PBE0-D3(BJ) on r2SCAN+rVV10 geometries predicts that a-GeO₂ (across 5 models of 108 atoms each) (remark: a learned potential made the glass) has a computed median zone-centre band gap, inclusive of band-tail states of 5.77 eV.